DFT results

| Crystal | Case | Theory | Nearest Al neighbour distance from the Ag solute [angstrom] | Nearest Ir neighbour distance from the Ag solute [angstrom] | net atomic charge of the Ag solute (Bader) [e] | Voronoi volume of the Ag solute [Å³] |
|---|---|---|---|---|---|---|
| Ag substituting for Ir at the Σ5 (310)[001] symmetric tilt grain boundary in CsCl-type IrAl | most stable site, one solute atom per 0.85 nm² | r²SCAN | 2.58 | 2.62 | -0.64 | 15.6 |